DFT results

TiVCP [P-3m1] was studied in r2SCAN meta-GGA, where its real part of the dielectric function at 633 nm equals 1.4 and its imaginary part of the dielectric function at 633 nm equals 20.

Zr2TiInC [P4/mmm] was studied in r2SCAN meta-GGA, where its real part of the dielectric function at 633 nm equals 15 and its imaginary part of the dielectric function at 633 nm equals 18.

Mg3PdGa3 [C2/m] was studied in r2SCAN meta-GGA, where its real part of the dielectric function at 633 nm equals -13 and its imaginary part of the dielectric function at 633 nm equals 27.

Within r2SCAN meta-GGA, IrB3 [P-6m2] is found to have a real part of the dielectric function at 633 nm of -3.5 and an imaginary part of the dielectric function at 633 nm of 5.5.

Within r2SCAN meta-GGA, ScAuAl [Pnma] is found to have a real part of the dielectric function at 633 nm of 0.22 and an imaginary part of the dielectric function at 633 nm of 18.

Within r2SCAN meta-GGA, Sc5NiRu4 [P4/mmm] is found to have a real part of the dielectric function at 633 nm of 2.3 and an imaginary part of the dielectric function at 633 nm of 8.9.

Within r2SCAN meta-GGA, Chevrel LiMo6S8 is found to have a real part of the dielectric function at 633 nm of 10 and an imaginary part of the dielectric function at 633 nm of 12.

Within r2SCAN meta-GGA, MgIn9Bi2 [P4/mmm] is found to have a real part of the dielectric function at 633 nm of -36 and an imaginary part of the dielectric function at 633 nm of 23.

MgZr3Zn4 [I4/mmm] was studied in r2SCAN meta-GGA, where its real part of the dielectric function at 633 nm equals 3.0 and its imaginary part of the dielectric function at 633 nm equals 23.

Within r2SCAN meta-GGA, Ba2AgZn3In4 [P-4m2] is found to have a real part of the dielectric function at 633 nm of -5.4 and an imaginary part of the dielectric function at 633 nm of 16.

Within r²SCAN+rVV10, Sn3Sb2Se6 [P-3] is found to have a real part of the dielectric function at 633 nm of 15 and an imaginary part of the dielectric function at 633 nm of 14.

IrAuZn2 [P4/mmm] was studied in r2SCAN meta-GGA, where its real part of the dielectric function at 633 nm equals -11 and its imaginary part of the dielectric function at 633 nm equals 21.